Simulation summary

a collision-limit estimate on ωB97M(2)//PBE0-D3(BJ) gives the gas-phase reaction MnCp(C2H4)(CO)2 → MnCp(CO)2 + C2H4 (remark: not checked against measurements; far from the other functionals; a ground state's spin is unsure) an upper-limit estimate of log10(k_∞ / s⁻¹) at T = 200 °C of -5.8, an upper-limit estimate of log10(k_∞ / s⁻¹) at T = 300 °C of -1.3 and an upper-limit estimate of log10(k_∞ / s⁻¹) at T = 400 °C of 1.8. a collision-limit estimate on CCSD(T)//PBE0-D3(BJ) gives the gas-phase reaction SnH3(vinyl) → SnH3 + vinyl (remark: not checked against measurements) an upper-limit estimate of log10(k_∞ / s⁻¹) at T = 200 °C of -16.7, an upper-limit estimate of log10(k_∞ / s⁻¹) at T = 300 °C of -10.6 and an upper-limit estimate of log10(k_∞ / s⁻¹) at T = 400 °C of -6.4.